Calculated properties

## TiMoCo6 [P-6m2], +1.2% biaxial strain in the (0001) plane
DFT-r2SCAN results
D(E) averaged from about 0.2 eV below to about 0.2 eV above E_F: 0.824 states/eV per atom
ΔE vs. the undeformed cell: 5.461 meV/atom
mean in-plane normal stress in the tension-positive convention: 6.184 GPa

## CoSe [P63/mmc, No. 194]
PW91 results
D(E) averaged from about 0.2 eV below to about 0.2 eV above E_F: 0.964 states/eV per atom
average electron speed at the Fermi level: 3.271 10⁵ m/s
spin polarisation in the vicinity of the Fermi level: 3.49 %

## MoNbS3Se [P3m1, No. 156], at a pressure of 4.5 GPa
DFT (LDA) results
D(E) averaged from about 0.2 eV below to about 0.2 eV above E_F: 0.425 states/eV per atom

## NiSbTe4 [P2/m], -1.6% biaxial strain in the (010) plane
PBE+D3(BJ) results
D(E) averaged from about 0.2 eV below to about 0.2 eV above E_F: 0.597 states/eV per atom
ΔE vs. the undeformed cell: 4.705 meV/atom
mean in-plane normal stress in the tension-positive convention: -1.838 GPa

## SnInAg6 [Pmm2, No. 25], biaxial ε_∥ = +1%, (100) plane
DFT-PBE results
D(E) averaged from about 0.2 eV below to about 0.2 eV above E_F: 0.316 states/eV per atom
ΔE vs. the undeformed cell: 1.341 meV/atom
mean in-plane normal stress in the tension-positive convention: 1.078 GPa

## rutile NbO2, at a pressure of 12 GPa
DFT (LDA) results
D(E) averaged from about 0.2 eV below to about 0.2 eV above E_F: 0.457 states/eV per atom

## NiPt3Fe2 [P2/m, No. 10]
DFT-PBE results
D(E) averaged from about 0.2 eV below to about 0.2 eV above E_F: 0.958 states/eV per atom
spin polarisation in the vicinity of the Fermi level: -55.36 %
maximum spin magnetic moment on a single atom: 2.998 Bohr magnetons

## LiPdGa2 [Fm-3m], at 5 GPa
DFT (LDA) results
D(E) averaged from about 0.2 eV below to about 0.2 eV above E_F: 0.201 states/eV per atom
average electron speed at the Fermi level: 11.32 10⁵ m/s

## PbSi [I-4m2, No. 119]
rSCAN results
D(E) averaged from about 0.2 eV below to about 0.2 eV above E_F: 0.439 states/eV per atom
average electron speed at the Fermi level: 12.26 10⁵ m/s

## NbTaP2 [P3m1, No. 156]
optB88-vdW results
remark: doubtful
D(E) averaged from about 0.2 eV below to about 0.2 eV above E_F: 0.411 states/eV per atom

## WVO5 [I4mm, No. 107]
DFT-PBEsol results
D(E) averaged from about 0.2 eV below to about 0.2 eV above E_F: 0.311 states/eV per atom

## NbZrN2 [P-6m2, No. 187], uniaxial strain ∥ [11-20]: +4.5%
DFT-PBE results
D(E) averaged from about 0.2 eV below to about 0.2 eV above E_F: 0.444 states/eV per atom
average electron speed at the Fermi level: 4.126 10⁵ m/s
ΔE vs. the undeformed cell: 28.39 meV/atom
uniaxial stress (tension positive): 17.21 GPa

## Hg2La [P6/mmm, No. 191]
DFT-PBE results
D(E) averaged from about 0.2 eV below to about 0.2 eV above E_F: 0.661 states/eV per atom
intraband plasma frequency ω_p (isotropic average): 5.069 eV
intraband plasma energy for polarisation parallel to the basal plane: 4.349 eV
c-axis unscreened plasma energy: 6.265 eV
product of resistivity and electron mean free path, averaged over directions: 12.05 10⁻¹⁶ Ω m²
basal-plane resistivity scaling figure of merit (ρ_0λ): 16.76 10⁻¹⁶ Ω m²

## RuPt3SiGe3 [Pm, No. 6]
DFT-PBE results
D(E) averaged from about 0.2 eV below to about 0.2 eV above E_F: 0.209 states/eV per atom

## C54-TiSi2, uniaxial strain ∥ [010]: +0.75%
DFT-PBE results
D(E) averaged from about 0.2 eV below to about 0.2 eV above E_F: 0.363 states/eV per atom

## rock-salt VO [Fm-3m]
WC results
D(E) averaged from about 0.2 eV below to about 0.2 eV above E_F: 1.150 states/eV per atom
average electron speed at the Fermi level: 4.449 10⁵ m/s